Calculated properties

We ran DFT-PBEsol on the band of the bend of CH bonded to two C and Hf (the 6th highest in wavenumber of 6 such; 6 modes per cell) at the reacting site after the step O-H* + HfCp2Me2 → O-Hf(C5H5)2Me* + CH4 on α-cristobalite SiO₂(101) surface with 4.9 single silanol groups per nm² (lateral cell size 1.6 nm²) (remark: not checked against measurements; the product may have lower forms; rough, from few k-points) and found that its IR intensity per cell summed over both in-plane directions is 280 km/mol.